Simulation summary

r2SCAN meta-GGA gives an O vacancy close to the SiO2/GaN interface for the two polar orientations of GaN (1.4 Å into the amorphous SiO2 from interface 2, the N face, (000-1), of GaN against SiO2) (remark: one site in one model; a metastable level in HSE06; the same calculation in HSE06 missed its lab check) a (+1/0) charge transition level above the VBM of GaN of 0.72 eV. DD-RSH-CAM predicts that Er on Al's site in Al2SbAs (P-4m2) (an ordered alloy) has a dNN(Er–As) at q = 0 of 2.74 angstrom and an off-center distance of the Er dopant, charge state 0 of 0.21 angstrom. r2SCAN meta-GGA gives tantalum disilicide (P6222, no. 180) (remark: not checked against measurements) an area-normalised bulk conductance in the ballistic limit ([1-210] direction, 300 K) of 0.373 ×10¹⁵ S/m². DD-r2SCAN predicts that the complex formed by a F-on-O substitution and a H interstitial in hafnium zirconate (Pc, no. 7) (on the O site with 1 Hf + 2 Zr neighbours at a mean 2.11 Å, net spin 0 μB at charge +2 and 1 μB at charge +1) (remark: one charge is never the lowest (negative U); the pair isn't bound at some charges) has a mass-weighted lattice relaxation ΔQ between the +2 and +1 charge states of 2.03 amu^½ Å and a peak atomic displacement for the +2/+1 charge-state pair of 0.19 angstrom. rev-vdW-DF2 predicts that Mo(N(CH3)2)4 adsorbed on Si-terminated tetragonal MoSi2(112) precovered with 4.8 CH3 per nm² (1.65 nm² cell) has a net charge of the adsorbed species by Bader analysis of 0.34 e, a ΔWF on adsorption of -1.18 eV and a maximum harmonic vibrational wavenumber of the adsorbate of 3039 cm-1. G0W0@ωB97X-D3(BJ)//ωB97X-D3(BJ) predicts that gaseous Ir(cod) (name: (1,5-cyclooctadiene)iridium) (remark: not checked against measurements) has a negative of the energy of occupied level 13 relative to vacuum, counted from the highest, degenerate levels grouped of 12.3 eV, a negative of the energy of occupied level 14 relative to vacuum, counted from the highest, degenerate levels grouped of 12.3 eV, a negative of the energy of occupied level 15 relative to vacuum, counted from the highest, degenerate levels grouped of 12.7 eV, a negative of the energy of occupied level 16 relative to vacuum, counted from the highest, degenerate levels grouped of 13.9 eV, a negative of the energy of occupied level 17 relative to vacuum, counted from the highest, degenerate levels grouped of 14.4 eV and a negative of the energy of occupied level 18 relative to vacuum, counted from the highest, degenerate levels grouped of 15.3 eV. r2SCAN meta-GGA predicts that a Zn atom (bonded to 4 O; 3.62 Å from the defect) at an O vacancy holding one H (charge +1; as H on metal; the missing O was bonded to 3 In and 1 Zn; nearest metals In at 2.1 Å, In at 2.2 Å, Zn at 2.6 Å, In at 2.7 Å and Zn at 2.9 Å) in amorphous In-Ga-Zn oxide (In:Ga:Zn = 3:1:1) (remark: such values missed their lab check; a learned potential made the glass) has a nuclear quadrupole coupling constant C_Q of ⁶⁷Zn of 14.6 MHz and an asymmetry parameter of the nuclear quadrupole interaction of 0.56. r2SCAN meta-GGA gives iridium interstitial in amorphous La2Hf2O7 (charge 0, mean over cells' lowest sites) (remark: a learned potential made the glass) a net Bader charge of Ir of -0.08 e and a net spin magnetization of 1 μ_B. ωB97M-V//ωB97X-D3(BJ) predicts that the gas-phase dissociative ionization e⁻ + CoCp(CO)(py) → CoCp(CO) + pyridine⁺ + 2 e⁻ (py: pyridine) (remark: not checked against measurements; a ground state's spin is unsure) has a thermochemical onset at 0 K of 9.77 eV. GGA-PBEsol gives zinc blende GaN with Be on 4.17% of the cation sites and Hf on 4.17% of the cation sites (stress-free, one quasi-random Ga44Be2Hf2N48 cell) (remark: not checked against measurements) an a-axis lattice constant of 4.497 angstrom. PBE0-D3(BJ)//ωB97X-D3(BJ) gives the gas-phase ligand exchange Rh(acac)(cod) + Al(CH3)2Cl → Rh(cod)Cl + Al(acac)(CH3)2 (acac: acetylacetonate, cod: 1,5-cyclooctadiene) (remark: not checked against measurements) an enthalpy of the singlet transition state for step 2 of 2 relative to the separated reactants at 298 K of -76.2 kJ mol⁻¹. r2SCAN meta-GGA gives an Ag-on-In substitution in bixbyite diindium trioxide (on the In site with 6 O neighbours at a mean 2.18 Å, net spin 0 μB at charge +2 and 1 μB at charge +1) a mass-weighted lattice relaxation ΔQ between the +2 and +1 charge states of 1.77 amu^½ Å and a peak atomic displacement for the +2/+1 charge-state pair of 0.20 angstrom. harmonic transition-state theory on optB88-vdW//rev-vdW-DF2 predicts that NHN(ads) → N2(ads) + H(ads) on the Pt(111) surface (remark: the same calculation in rev-vdW-DF2 missed its lab check on barriers; the saddle is mainly another motion than the bond's breaking) has a log10 of the forward rate constant in s⁻¹ at 200 °C of 6.6, a log10 of the forward rate constant in s⁻¹ at 300 °C of 7.9, a log10 of the forward rate constant in s⁻¹ at 400 °C of 8.8 and a log10 of the backward rate constant in site⁻¹ s⁻¹ at 300 °C and unit coverages of -3.3. RPBE//r2SCAN+rVV10 gives the reaction Ga-N-H* + TiCl4 → Ga-N-TiCl3* + HCl (next cycle's ligand exchange; following N-H* + GaMe3 → N-GaMe2* + CH4 and then N-GaMe2* + NH3 → N-GaMe(NH2)* + CH4 and then N-GaMe(NH2)* + NH3 → N-Ga(NH2)2* + CH4; the grafted Ga is bonded to one N and one NH2 of the surface) on (0001) surface of β-Si3N4 covered with NH2 (6.0 nm⁻²) and NH (6.0 nm⁻²) (1.50 nm² cell) (remark: not checked against measurements) a reactant adsorption energy (negative if bound) of -0.88 eV, an energy of reaction ΔEr (reactants and products both separated) of 0.21 eV, an E(separated products) − E(separated reactants) at the best site found of -0.04 eV, an E(adsorbed products before desorption) − E(separated reactants) of -0.18 eV and an energy required to desorb the gaseous product of 0.39 eV. PBEsol ΔSCF on r2SCAN+rVV10 geometries predicts that a surface Co atom (bonded to 9 Co, and to N and C of the adsorbate; 0.2 Å above the adsorbate-free surface's top heavy atom) beside the adsorbed product of the step NMe2* → MeN=CH2* + H* (earlier: NMe2 is adsorbed alone) on clean (0001) surface of cobalt (coverage 1.19 per nm²) (remark: its lab check passed, but had no case like this; the product may have lower forms; about the mean of a spin-split line) has an EB(Co 2p3/2) − EB(substrate Co 2p3/2) of 0.04 eV. r2SCAN meta-GGA predicts that cobalt substituting for copper at the coincidence interface between Al-terminated θ-CuAl2(001) and Ta-terminated WC-type TaN(0001) (substituting on the most open Cu site, one solute atom per 1.08 nm², matched at 3:15 surface cells, rotated by 15°, TaN strained by 0.1% and -3.7%) (remark: not checked against measurements; an idealized interface, with no sites tried inside the TaN) has a ΔE_seg from a substitutional site in bulk CuAl2 (negative = attractive) of 0.22 eV. r2SCAN meta-GGA predicts that an H atom (neighbours Ga at 1.63 Å (which has 4 O); nearest O at 2.54 and 2.67 Å) at an O vacancy holding one H (charge +1; as H on metal; the missing O was bonded to 1 In and 2 Ga; nearest metals Ga at 1.6 Å, In at 2.5 Å, Ga at 2.8 Å, Ga at 2.8 Å and In at 3.2 Å) in amorphous In-Ga-Zn oxide (In:Ga:Zn = 2:3:1) (remark: such values missed their lab check, which had only other elements; a learned potential made the glass; includes a lasting rearrangement of the glass) has a ²H C_Q of 0.063 MHz and an asymmetry parameter of the nuclear quadrupole interaction of 0.06. DFT-LDA gives a rock-salt MgO supercell with 1 of its 16 Mg atoms replaced by Cd (stress-free, space group Im-3m, pseudocubic axes a ≤ b ≤ c, single domain at 0 K and fixed strain) (remark: not checked against measurements; r2SCAN+rVV10 misses the rise in permittivity seen in real (Be,Mg)O films) a c-axis large-signal dielectric constant κ for a ±1 MV/cm field swing of 10.5, a c-axis induced polarization at E = 1 MV/cm of 0.84 μC/cm2 and a stored energy density ∫E dP from 0 to 1 MV/cm along c of 0.42 J/cm³. r2SCAN with a full core hole gives an O atom (neighbours Ga at 1.86 Å (which has 5 O), Ga at 1.90 Å (5 O), Zn at 2.00 Å (5 O)) in amorphous Ga-Zn mixed oxide with a molar Ga-to-Zn ratio of 2:1 (defect-free, quenched sample 1, 1 eV broadening, energy scale calibrated to ZnO's measured peak) (remark: not checked against measurements; a learned potential made the glass) a cross section at the 1st of 2 maxima in the O K-edge NEXAFS spectrum of 1.24 Mb and a σ_peak (O K-edge, 2nd of 2 peaks) of 0.89 Mb. LAK ΔSCF on r2SCAN geometries predicts that an O atom (neighbours In at 2.04 Å (which has 5 O), In at 2.06 Å (6 O), In at 2.10 Å (5 O); 2.69 Å from the defect) at an O vacancy (charge 0; the missing O was bonded to 3 In and 1 Ga; nearest metals In at 1.7 Å, Ga at 1.8 Å, In at 2.2 Å, In at 2.6 Å and Ga at 3.0 Å) in amorphous In-Ga mixed oxide with a molar In-to-Ga ratio of 1:1 (remark: not checked against measurements; a learned potential made the glass) has a ΔEB(O 1s) with respect to the pristine-film O average of -0.63 eV. DLPNO-CCSD(T)/CBS//B3LYP-D4 plus ωB97M-V/SMD solvation predicts that the hydrolysis of the Si–F bond in Si(SiH3)3–F (a cluster model of halogen-etched silicon) in aqueous solution (1 further explicit water, in pure water, an alternative to the lowest path found, associative path) (remark: this method missed its lab check) has an overall free-energy barrier ΔG‡ (25 °C, largest climb from the reactants or any earlier minimum) of 126.8 kJ mol⁻¹. ωB97X-D3(BJ) gives gaseous Ir(SiH2Cl)(hfac)Cl(CO)2 (hfac: hexafluoroacetylacetonate) an electric dipole moment of 2.45 D. rev-vdW-DF2 gives the band of the Si-O stretch of O bonded to Al and Si (mixed with the Al-O stretch of O bonded to Al and Si; one mode per cell) at the reacting site after the step O-SiMe3* + Al2Me6 → O-Al2Me5* + SiMe4 (earlier: SiMe3(NMe2) binds at O-H and loses NMe2 as HNMe2) on α-cristobalite SiO2(101) surface with 4.9 single silanol groups per nm² (1.6 nm² cell) (remark: not checked against measurements; the product may have lower forms) an integrated IR absorption intensity per cell, polarised along the surface normal of 350 km/mol. HSE06 hybrid DFT gives an Y-on-Ge substitution in argutite (germanium(IV) oxide) (charge +1, spin 1, about C2v symmetry, nucleus: Ge with 6 O at 1.83 to 1.98 Å, 1.98 Å from the atom with the most spin, mean of 2 alike) (remark: the isotropic part lacks core polarization) a principal HFCC A(⁷³Ge), smallest in magnitude of 3.38 MHz, a germanium-73 hyperfine tensor eigenvalue with the middle absolute value of 3.54 MHz and a ⁷³Ge principal hyperfine coupling constant (largest in magnitude) of 3.74 MHz.